First-principles data

| formula | system | method | remark | nuclear quadrupole coupling constant C_Q of ¹⁷O [MHz] | asymmetry ηQ of the quadrupole coupling tensor |
|---|---|---|---|---|---|
| amorphous InGaZnO4 of low density (4.75 g/cm³) | O atom (neighbours Ga at 1.92 Å (which has 3 O), Zn at 2.09 Å (4 O), In at 2.22 Å (4 O), In at 2.25 Å (5 O); 2.49 Å from the defect) at an O vacancy holding one H (charge +1; as H on metal; the missing O was bonded to 2 In and 1 Ga; nearest metals Ga at 1.7 Å, In at 2.0 Å, In at 2.4 Å, Ga at 3.3 Å and Zn at 3.8 Å) | r2SCAN meta-GGA | such values missed their lab check; a learned potential made the glass | 3.26 | 0.59 |